DFT results

Q: What does GGA-PBEsol give for CFe₂LaZn₂ (P4/mmm) (on the lattice of LaRu2Zn2C)?
A: The C13 is 58.39 GPa, the C33 is 161.8 GPa, the C44 is 68.32 GPa, the maximum spin magnetic moment on a single atom is 1.862 Bohr magnetons, the Poisson's ratio ν_H in the Hill approximation is 0.267 and the polycrystalline longitudinal elastic wave velocity v_l is 4.474 km s⁻¹.

Task: estimate the r²SCAN result for ordered Cs₀.₅Rb₁.₅S (P-4m2).
Answer: C13 10.89 GPa, C33 28.85 GPa, C44 5.51 GPa, Poisson's ratio ν_H in the Hill approximation 0.323, polycrystalline longitudinal elastic wave velocity v_l 2.906 km s⁻¹ and shear sound speed (polycrystalline) 1.487 km s⁻¹

Task: estimate the r²SCAN result for InN₂Zr (P4/mmm).
Answer: C13 131.4 GPa, C33 307.3 GPa, C44 53.83 GPa, Poisson's ratio ν_H in the Hill approximation 0.314, polycrystalline longitudinal elastic wave velocity v_l 6.371 km s⁻¹ and shear sound speed (polycrystalline) 3.316 km s⁻¹

Q: What does GFN1-xTB (tight binding) give for CdCu₂I₄ (I-42m)?
A: The C13 is 13.93 GPa, the C33 is 28.99 GPa, the C44 is 13.17 GPa, the Poisson's ratio ν_H in the Hill approximation is 0.265, the polycrystalline longitudinal elastic wave velocity v_l is 2.537 km s⁻¹ and the shear sound speed (polycrystalline) is 1.435 km s⁻¹.

Q: What does r²SCAN give for CoCrGe (P-62m) (remark: doubtful: it relaxed to a cell whose proportions differ from the given one's by over 8%)?
A: The C13 is 137.1 GPa, the C33 is 154.6 GPa, the C44 is 115.7 GPa, the maximum spin magnetic moment on a single atom is 3.008 Bohr magnetons, the Poisson's ratio ν_H in the Hill approximation is 0.308 and the polycrystalline longitudinal elastic wave velocity v_l is 5.611 km s⁻¹.

Task: estimate the r²SCAN result for HfTiNbGe (P4mm).
Answer: C13 98.96 GPa, C33 218.3 GPa, C44 72.32 GPa, Poisson's ratio ν_H in the Hill approximation 0.342, polycrystalline longitudinal elastic wave velocity v_l 4.681 km s⁻¹ and shear sound speed (polycrystalline) 2.292 km s⁻¹

Q: What does r²SCAN give for AgS₂Sc (P3m1)?
A: The C13 is 55.53 GPa, the C33 is 124.0 GPa, the C44 is 10.36 GPa, the Poisson's ratio ν_H in the Hill approximation is 0.373, the polycrystalline longitudinal elastic wave velocity v_l is 4.856 km s⁻¹ and the shear sound speed (polycrystalline) is 2.188 km s⁻¹.

Task: estimate the r²SCAN result for BaH₃In₃Ra₂Si₃ (R3).
Answer: C13 21.41 GPa, C33 57.72 GPa, C44 34.40 GPa, Poisson's ratio ν_H in the Hill approximation 0.201, polycrystalline longitudinal elastic wave velocity v_l 3.906 km s⁻¹ and shear sound speed (polycrystalline) 2.388 km s⁻¹

Q: What does GGA-PBEsol give for Ni₈Si (I4/mmm)?
A: The C13 is 196.3 GPa, the C33 is 311.4 GPa, the C44 is 138.4 GPa, the maximum spin magnetic moment on a single atom is 0.349 Bohr magnetons, the Poisson's ratio ν_H in the Hill approximation is 0.319 and the polycrystalline longitudinal elastic wave velocity v_l is 6.413 km s⁻¹.

Q: What does GGA-PBEsol give for Co₄IrNi₃ (P3m1)?
A: The C13 is 137.8 GPa, the C33 is 440.7 GPa, the C44 is 98.63 GPa, the maximum spin magnetic moment on a single atom is 1.712 Bohr magnetons, the Poisson's ratio ν_H in the Hill approximation is 0.296 and the polycrystalline longitudinal elastic wave velocity v_l is 5.976 km s⁻¹.

Task: estimate the HSE result for Ni2CuSn (P4/mmm).
Answer: C13 136.4 GPa, C33 213.2 GPa, C44 83.27 GPa, Poisson's ratio ν_H in the Hill approximation 0.325, polycrystalline longitudinal elastic wave velocity v_l 5.034 km s⁻¹ and shear sound speed (polycrystalline) 2.565 km s⁻¹

Q: What does r²SCAN give for Lu3Co2Zn (P4/mmm)?
A: The C13 is 54.01 GPa, the C33 is 124.9 GPa, the C44 is 55.13 GPa, the maximum spin magnetic moment on a single atom is 1.240 Bohr magnetons, the Poisson's ratio ν_H in the Hill approximation is 0.243 and the polycrystalline longitudinal elastic wave velocity v_l is 3.776 km s⁻¹.

Q: What does GGA-PBEsol give for As₃Ce₂Ir₄Mn (P-4m2) (remark: not the ground state)?
A: The C13 is 143.8 GPa, the C33 is 258.3 GPa, the C44 is 77.03 GPa, the maximum spin magnetic moment on a single atom is 2.493 Bohr magnetons, the Poisson's ratio ν_H in the Hill approximation is 0.326 and the polycrystalline longitudinal elastic wave velocity v_l is 4.651 km s⁻¹.

Task: estimate the r²SCAN result for MoNi₄ (R-3m).
Answer: C13 123.0 GPa, C33 388.0 GPa, C44 86.16 GPa, maximum spin magnetic moment on a single atom 0.808 Bohr magnetons, Poisson's ratio ν_H in the Hill approximation 0.348 and polycrystalline longitudinal elastic wave velocity v_l 5.764 km s⁻¹

Task: estimate the GGA-PBEsol result for TiWCo9Cu (R3m).
Answer: C13 145.4 GPa, C33 428.4 GPa, C44 91.11 GPa, maximum spin magnetic moment on a single atom 1.351 Bohr magnetons, Poisson's ratio ν_H in the Hill approximation 0.315 and polycrystalline longitudinal elastic wave velocity v_l 6.061 km s⁻¹

Q: What does r²SCAN give for sodium hexafluorotantalate (NaTaF₆) (P4₂/mcm)?
A: The C13 is 19.75 GPa, the C33 is 46.63 GPa, the C44 is 1.86 GPa and the Poisson's ratio ν_H in the Hill approximation is 0.410.

Q: What does LDA give for S₅TeZn₆ (P31m)?
A: The C13 is 47.86 GPa, the C33 is 144.6 GPa, the C44 is 25.27 GPa, the Poisson's ratio ν_H in the Hill approximation is 0.325, the polycrystalline longitudinal elastic wave velocity v_l is 5.049 km s⁻¹ and the shear sound speed (polycrystalline) is 2.573 km s⁻¹.

Task: estimate the GGA-PBEsol result for AsCaGaO (P6₃mc).
Answer: C13 35.12 GPa, C33 95.57 GPa, C44 30.73 GPa, Poisson's ratio ν_H in the Hill approximation 0.264, polycrystalline longitudinal elastic wave velocity v_l 5.128 km s⁻¹ and shear sound speed (polycrystalline) 2.904 km s⁻¹

Task: estimate the r²SCAN result for CGaW₂ (R3m).
Answer: C13 232.9 GPa, C33 357.4 GPa, C44 138.6 GPa, Poisson's ratio ν_H in the Hill approximation 0.327, polycrystalline longitudinal elastic wave velocity v_l 4.696 km s⁻¹ and shear sound speed (polycrystalline) 2.381 km s⁻¹

Q: What does GGA-PBEsol give for Li5PSe (P4/mmm)?
A: The C13 is 25.29 GPa, the C33 is 68.26 GPa, the C44 is 48.35 GPa, the Poisson's ratio ν_H in the Hill approximation is 0.163, the polycrystalline longitudinal elastic wave velocity v_l is 6.158 km s⁻¹ and the shear sound speed (polycrystalline) is 3.909 km s⁻¹.

Task: estimate the LDA result for HfCrIr6 (P4/mmm).
Answer: C13 253.2 GPa, C33 547.3 GPa, C44 267.8 GPa, maximum spin magnetic moment on a single atom 0.444 Bohr magnetons, μ_orb of the most magnetic element 0.009 Bohr magnetons and Poisson's ratio ν_H in the Hill approximation 0.250

Task: estimate the r²SCAN result for Co₂Hf₂Pt (P4/mbm).
Answer: C13 143.4 GPa, C33 220.9 GPa, C44 85.71 GPa, maximum spin magnetic moment on a single atom 1.083 Bohr magnetons, Poisson's ratio ν_H in the Hill approximation 0.334 and polycrystalline longitudinal elastic wave velocity v_l 4.285 km s⁻¹

Task: estimate the GGA-PBEsol result for Al₃As₂P (I-4m2).
Answer: C13 58.23 GPa, C33 113.4 GPa, C44 53.70 GPa, Poisson's ratio ν_H in the Hill approximation 0.272, Vickers hardness (empirical model) 6.260 GPa and polycrystalline longitudinal elastic wave velocity v_l 6.348 km s⁻¹

Task: estimate the rev-vdW-DF2 result for ordered In₀.₅Ga₀.₅S (P3m1) (on the lattice of InGaSe2).
Answer: C13 0.97 GPa, C33 6.51 GPa, C44 5.21 GPa and Poisson's ratio ν_H in the Hill approximation 0.136